When HoNiPb₅ [Cm] is calculated with r²SCAN, the density is 11.09 g/cm³, the energy above competing phases is 36 meV/atom and the states at Fermi level is 0.49 per eV per atom.
We ran r²SCAN on TaMoO [P21/c] and found that its density is 11.28 g/cm³, its energy above competing phases is 121 meV/atom, its cohesive energy is 6.90 eV/atom and its states at Fermi level is 0.37 per eV per atom.
When LiMnAs (LiMnP type, P4/nmm) is measured, the density is 4.02 g/cm³ (measured density). We ran r²SCAN on LiMnAs [F4̄3m] and found that its density is 4.20 g/cm³, its energy above competing phases is 50 meV/atom and its cohesive energy is 3.22 eV/atom.
When YInW₂N₆ [P2₁/c] is calculated with r²SCAN, the density is 7.40 g/cm³, the energy above competing phases is 55 meV/atom and the cohesive energy is 5.84 eV/atom.
When NiZr₂O₅ [P2/m] is calculated with r²SCAN+U, the density is 5.12 g/cm³ and the energy above competing phases is 193 meV/atom.
When SrCa₂O₃ [P3̄m1] is calculated with r²SCAN, the density is 4.02 g/cm³, the energy above competing phases is 25 meV/atom and the cohesive energy is 5.53 eV/atom.
We ran r²SCAN on Cr2MnGe [P4/nmm] and found that its density is 6.20 g/cm³, its energy above competing phases is 83 meV/atom, its cohesive energy is 3.52 eV/atom and its states at Fermi level is 0.35 per eV per atom.
When Pb₂F₃ [P3̄] is calculated with r²SCAN+rVV10, the density is 8.34 g/cm³, the energy above competing phases is 42 meV/atom, the cohesive energy is 4.06 eV/atom and the states at Fermi level is 0.04 per eV per atom.
When LiF (Fm-3m) is measured, the cohesive energy is 4.45 eV per atom (from formation heats). When LiF (rock-salt, Fm-3m) is measured, the density is 2.6 g/cm³. When zinc blende LiF is calculated with r²SCAN+rVV10, the density is 2.21 g/cm³, the energy above competing phases is 56 meV/atom and the cohesive energy is 4.40 eV/atom.
In experiments on WO2 (monoclinic, P21/c), the density is 10.82 g/cm³ (X-ray density). When WO₂ [P4₂/mnm] is calculated with r²SCAN+U, the density is 10.23 g/cm³ and the states at Fermi level is 0.051 per eV per atom.
When Rb₂TiIr₃O₁₂ [R3̄m] is calculated with r²SCAN, the density is 6.31 g/cm³, the energy above competing phases is 33 meV/atom and the cohesive energy is 4.80 eV/atom.
Experimentally, Si2Te3 (hexagonal, P-31c) has a density of 4.5 g/cm³. When Si₂Te₃ [P6₁22] is calculated with rev-vdW-DF2, the density is 4.50 g/cm³ and the energy above competing phases is -13 meV/atom.
We ran r²SCAN+rVV10 on TaNi₂Te₂ [Pnma] and found that its density is 9.30 g/cm³, its energy above competing phases is 3 meV/atom, its cohesive energy is 5.02 eV/atom and its states at Fermi level is 0.46 per eV per atom.
We ran r²SCAN on Sr₂Y₂CP₂ [Cmce] and found that its density is 4.03 g/cm³, its cohesive energy is 4.82 eV/atom and its states at Fermi level is 0.043 per eV per atom.
When HfMo₂O₅ [Pm3̄n] is calculated with r²SCAN, the density is 7.81 g/cm³, the energy above competing phases is 165 meV/atom, the cohesive energy is 6.43 eV/atom and the states at Fermi level is 0.27 per eV per atom.
When ScBO3 (calcite type, R-3c) is measured, the density is 3.45 g/cm³. We ran r²SCAN on ScBO3 [P21] and found that its density is 3.71 g/cm³, its energy above competing phases is 135 meV/atom and its cohesive energy is 6.89 eV/atom.